Simulation summary

crystal	symmetry	case	functional	result
Al6P5As	C222, orthorhombic	pressure: 2 GPa	DD-RSH-CAM	calculated minimum direct band gap 2.263 eV
Al2Co3Ti	P4/mmm, tetragonal	-	DFT-LDA	electronic density of states near the Fermi level (within about 0.2 eV) 0.713 states/eV per atom; highest spin magnetic moment among all atomic sites 0.000 μB